Calculated properties

TaCrGaC (space group P-3m1), (11-20) surface, 6.0 Å film / r²SCAN / electron work function: 3.9 eV
ZrCr2Al4 (space group I4/mmm), (101)-oriented surface, film 7.9 angstroms in thickness / GGA-PBEsol / electron work function: 4.5 eV
VRuIrGa (space group F-43m), (110) surface, 4.2 Å film / BEEF-vdW / electron work function: 4.9 eV
Pt5Au4 (space group I4/mmm), (100)-oriented surface, film 8.5 angstroms in thickness / r2SCAN+SOC / electron work function: 5.2 eV